Computed values

Ca2CrSbO6(010) surface in No. 14, top layer 2 O, then Ca / r2SCAN+U / filled surface states above valence top 0.73 eV / empty surface states below conduction bottom 0.49 eV / tensile surface stress averaged over directions 0.4 N/m
ScMoO4 in Pbcn, (010) surface, ending in 2 O over Mo / r2SCAN+U / filled surface states above valence top 0.10 eV / tensile surface stress averaged over directions -1.3 N/m
clinopyroxene CaZnGe2O6(010) surface in No. 15, top layer 2 O, then Ca / r2SCAN meta-GGA / filled surface states above valence top 0.17 eV / tensile surface stress averaged over directions 1.3 N/m
Ba8V7O22 in C2/m, (20-1) surface, ending in 2 O (out of BaO2) over BaO, VO, Ba (out of BaO2) and O / r2SCAN+U / filled surface states above valence top 0.18 eV / tensile surface stress averaged over directions 0.1 N/m
Ba3AlAs3 in Cmce, (201) surface, ending in Ba over As, Ba, As, Al, Ba, As and Ba / r2SCAN+rVV10 / filled surface states above valence top 0.12 eV / tensile surface stress averaged over directions 0.6 N/m
Al2HfO5 in Cmcm, (100) surface, ending in Al2HfO5 over Al2HfO5 / r2SCAN meta-GGA / filled surface states above valence top 0.33 eV / empty surface states below conduction bottom 1.49 eV / tensile surface stress averaged over directions 3.1 N/m
VS in P63/mmc, (21-30) surface, ending in S over 2 V, S and S / r2SCAN meta-GGA / filled surface states above valence top 0.17 eV / empty surface states below conduction bottom 0.45 eV / tensile surface stress averaged over directions 0.1 N/m
SrB2S4(0001) surface in No. 148, top layer Sr, then 3 S / r2SCAN meta-GGA / filled surface states above valence top 0.67 eV / tensile surface stress averaged over directions -0.8 N/m
AlRhO3(0001) surface in No. 194, top layer a half-occupied layer of AlO, then O / r2SCAN meta-GGA / filled surface states above valence top 0.30 eV / tensile surface stress averaged over directions 1.2 N/m
CsNbB2O6 in Pmn21, (110) surface, ending in half a plane of O over B, half a plane of O and O / r2SCAN meta-GGA / filled surface states above valence top 0.74 eV / tensile surface stress averaged over directions -0.1 N/m
K2MnP2S6(001) surface in No. 14, top layer 2 S, then P / r2SCAN+rVV10 / filled surface states above valence top 0.40 eV / tensile surface stress averaged over directions 0.0 N/m
rock-salt CaO in Fm-3m, (210) surface, ending in CaO over CaO / r2SCAN meta-GGA / filled surface states above valence top 0.13 eV / empty surface states below conduction bottom 0.72 eV / tensile surface stress averaged over directions 0.8 N/m
SiP2O7(11-20) surface in No. 176, top layer a half-occupied layer of O, then a half-occupied layer of O and O / r2SCAN meta-GGA / filled surface states above valence top 1.90 eV / tensile surface stress averaged over directions 1.4 N/m
In2BP3O12(10-12) surface in No. 176, top layer O (out of InO), then a half-occupied layer of O, a half-occupied layer of O, a half-occupied layer of O, a half-occupied layer of O, P, P, In (out of InO) and 2 O / r2SCAN meta-GGA / filled surface states above valence top 1.50 eV / empty surface states below conduction bottom 0.80 eV / tensile surface stress averaged over directions 1.2 N/m
GaVO4(112) surface in No. 63, top layer 2 O, then O / r2SCAN meta-GGA / filled surface states above valence top 0.26 eV / empty surface states below conduction bottom 0.13 eV / tensile surface stress averaged over directions 0.6 N/m
shimazakiite-4O (Ca2B2O5), (100) surface plane, top layer CaO (out of Ca2BO4), then CaBO3 (out of Ca2BO4) and B / r2SCAN meta-GGA / filled surface states above valence top 0.30 eV / empty surface states below conduction bottom 0.81 eV / tensile surface stress averaged over directions -0.1 N/m
CaCO3(10-12) surface in No. 150, top layer O, then CaCO / r2SCAN meta-GGA / filled surface states above valence top 0.45 eV / tensile surface stress averaged over directions 1.3 N/m
Sr2NiTeO6(110) surface in No. 225, top layer 2 O, then Sr2NiTeO2 / r2SCAN+U / filled surface states above valence top 0.44 eV / tensile surface stress averaged over directions -0.3 N/m
Sc2Zr2O7(001) surface in No. 12, top layer a half-occupied layer of Sc, then 2 O / r2SCAN meta-GGA / filled surface states above valence top 0.18 eV / tensile surface stress averaged over directions 1.0 N/m
Li2U3O7(PO4)2 in I41/amd, (001) surface, ending in UO2 over 2 O / r2SCAN meta-GGA / filled surface states above valence top 0.23 eV / tensile surface stress averaged over directions 1.4 N/m
AgVTeO5(001) surface in No. 14, top layer 2 O, then V / r2SCAN meta-GGA / filled surface states above valence top 0.12 eV / empty surface states below conduction bottom 0.31 eV / tensile surface stress averaged over directions 0.7 N/m
spinel MgRh2O4(110) surface, top layer a half-occupied layer of O, then a half-occupied layer of Rh, a half-occupied layer of O and MgRhO2 / r2SCAN meta-GGA / filled surface states above valence top 0.38 eV / empty surface states below conduction bottom 0.98 eV / tensile surface stress averaged over directions 0.3 N/m
clinopyroxene NaMnGe2O6(11-1) surface, top layer NaO, then Ge / r2SCAN+U / filled surface states above valence top 0.24 eV / tensile surface stress averaged over directions 0.2 N/m
BaIrF6 in R-3, (11-20) surface, ending in F over F, F and BaIr / r2SCAN meta-GGA / filled surface states above valence top 0.36 eV / tensile surface stress averaged over directions 0.7 N/m